According to GFN1-xTB (tight binding), Ag₄Br₃Cl (Pm3̄m) has a Debye temperature from elastic wave velocities of 147.2 K.

According to PBEsol, MoRhAl₂ (P4/mmm) has a Debye temperature from elastic wave velocities of 500.6 K.

As measured, BP (sphalerite, F-43m) at ambient pressure has a Debye temperature of 980 K (approximate, low-temperature form). According to PBEsol, wurtzite BP (P63mc) (at 8 GPa) has a Debye temperature from elastic wave velocities of 1091 K.

At the PBEsol level, TiAg3 (P4/mmm) shows a Debye temperature from elastic wave velocities of 255.4 K.

At the PBEsol level, SrMgGe (P-6m2) shows a Debye temperature from elastic wave velocities of 270.2 K.

At the PBE level, NiRhAl₂ (P4/mmm) shows a Debye temperature from elastic wave velocities of 473.6 K.

According to PBEsol, Al₄PN₃ (R3m) has a Debye temperature from elastic wave velocities of 671.1 K.

According to PBEsol, Al₂AsP (R3̄m) has a Debye temperature from elastic wave velocities of 457.9 K.

At the PBEsol level, TiNbRu₂ (P4/mmm) shows a Debye temperature from elastic wave velocities of 417.7 K.

According to PBEsol, NiAs-type scandium monotelluride has a Debye temperature from elastic wave velocities of 293.6 K.

At the PBEsol level, NbRuPtAl (P4mm) shows a Debye temperature from elastic wave velocities of 375.9 K.

According to PET-OMAD-S (machine-learned potential), silver tantalate (R3̄c) has a Debye temperature from elastic wave velocities of 407.4 K.

At the PBEsol level, VNbCO (P3m1) shows a Debye temperature from elastic wave velocities of 660.3 K.

At the PBEsol level, NiSn2 (P-3m1) shows a Debye temperature from elastic wave velocities of 221.2 K.

According to PBEsol, TaVN2 (P-6m2) has a Debye temperature from elastic wave velocities of 669.4 K.

At the PBEsol level, otavite (cadmium carbonate) (R3̄c) shows a Debye temperature from elastic wave velocities of 393.2 K.

At the PBEsol level, rock-salt ScSb (Fm-3m) shows a Debye temperature from elastic wave velocities of 298.3 K.

At the PBEsol level, Ir3Ag (P4/mmm) shows a Debye temperature from elastic wave velocities of 361.4 K.

According to PBEsol, InGa₂PAs₂ (I4̄m2) has a Debye temperature from elastic wave velocities of 314.1 K.

At the PBEsol level, CuAu-ordered GaAlN₂ (+0.5% equibiaxial strain in (001)) shows a Debye temperature from elastic wave velocities of 722.0 K.

According to r2SCAN, TaTiW2 (P4/mmm) has a Debye temperature from elastic wave velocities of 273.6 K.

At the r2SCAN level, HfMoN2 (P-6m2) shows a Debye temperature from elastic wave velocities of 519.8 K.

At the PBEsol level, Ca₂Pd₂Cd (Immm) shows a Debye temperature from elastic wave velocities of 248.5 K.

According to r2SCAN, TaNbC₂ (P6̄m2) has a Debye temperature from elastic wave velocities of 490.0 K.